First-principles data

With MS2, we obtain for vanadium dioxide(R) a mean density of states in a window of roughly ±0.4 eV centred on EF of 0.386 states/eV per atom, a spin polarization around the Fermi energy of 99.61 % and a max. atomic spin moment ms of 1.098 μB. Calculations on a hafnium dopant on a titanium site in Pb2TiNbO6 (space group P4/mmm) (substituted fraction x = 1/4) with HSE12s yield a mean density of states in a window of roughly ±0.4 eV centred on EF of 0.254 states/eV per atom. Calculations on Na substituting for Sr in layered perovskite Sr2RuO4 (space group I4/mmm) (1 in 10) with vdW-DF2 yield a mean density of states in a window of roughly ±0.4 eV centred on EF of 0.496 states/eV per atom. Calculations on Ba3Pt7Sn2 (space group C2/m) with HISS yield a mean density of states in a window of roughly ±0.4 eV centred on EF of 0.296 states/eV per atom. With DFT-PBEsol, we obtain for Co4Ni3 (space group P63/m) a mean density of states in a window of roughly ±0.4 eV centred on EF of 1.035 states/eV per atom, a spin polarization around the Fermi energy of -62.78 % and a max. atomic spin moment ms of 1.675 μB. With hybrid DFT (HSE06), we obtain for Sc substituting for Ti in TiCu2Al4 (space group R3m) (1 in 4) a mean density of states in a window of roughly ±0.4 eV centred on EF of 0.383 states/eV per atom. With WC, we obtain for a sodium dopant on an aluminum site in theta-Al2Cu (dopant: Na, 25%) a mean density of states in a window of roughly ±0.4 eV centred on EF of 0.326 states/eV per atom. Calculations on a neutral nitrogen-site vacancy (site 2 of 3) in Zr3Nb2MoN6 (space group P-6m2) (calculated in a cell of 48 atoms) with DFT-PBEsol yield a mean density of states in a window of roughly ±0.4 eV centred on EF of 0.453 states/eV per atom. With optB88-vdW, we obtain for an arsenic dopant on a silicon site (8-fold site) in BaPd6Si4 (space group P-6m2) (substituted fraction x = 1/12) a mean density of states in a window of roughly ±0.4 eV centred on EF of 0.432 states/eV per atom. Calculations on a lead dopant on an aluminum site (next to 7 Al, 3 Ir and 1 Ti) in TiIr2Al8 (space group Immm) (dopant: Pb, 2.5%) with DFT (r2SCAN) (remark: doubtful: the average over energy may be far from the value at the Fermi level itself, and can even change the other way) yield a mean density of states in a window of roughly ±0.4 eV centred on EF of 0.300 states/eV per atom. With OFR2, we obtain for V3S4 (space group P63/m) a mean density of states in a window of roughly ±0.4 eV centred on EF of 0.551 states/eV per atom. With hybrid DFT (HSE06), we obtain for Ta substituting for Mo (site 4 of 4) in W3Mo8 (space group C2/m) (1 in 24) a mean density of states in a window of roughly ±0.4 eV centred on EF of 0.400 states/eV per atom.